First-principles data

formula	space group	case	theory	remark	principal ¹¹⁹Sn hyperfine coupling constant of smallest magnitude [MHz]	A(¹¹⁹Sn) principal value (middle in magnitude) [MHz]	principal ¹¹⁹Sn hyperfine coupling constant of largest magnitude [MHz]
β-Ga2O3	C2/m	Li on Ga's site next to Sn on Ga's site, charge +1, spin 1, on the Ga site with 4 O at a mean 1.84 Å and the Ga site with 6 O at a mean 2.00 Å, about Cs symmetry, nucleus: Sn with 6 O at 2.01 to 2.12 Å, part of the defect, 4.49 Å from the atom with the most spin	HSE06	the isotropic part lacks core polarization	3.71	4.20	4.28
rutile SnO2	P42/mnm	Ta on Sn's site next to Zn on Sn's site, charge 0, spin 1/2, about Cs symmetry, nucleus: Sn with 6 O at 2.05 to 2.08 Å, 4.8 Å from the atom with the most spin, mean of 2 alike	HSE06	the isotropic part lacks core polarization	10.7	13.1	13.1